bare TiO₂(110) in the rutile structure, ordered monolayer of the amine C6H7N (R-NH2 → RNH2*, R = phenyl), 2.61 molecules/nm², 1 per cell / rev-vdW-DF2 (remark: sensitive to the slab's thickness) / mean number of bonds to the surface 1 per molecule / bond length from the molecule's N to the surface's Ti 2.32 Å